Calculated properties

Task: estimate the DFT-r2SCAN result for HfN (space group Fm3̄m).
Answer: mean Bader charge of Hf 2.02 e and mean Bader charge of N -2.02 e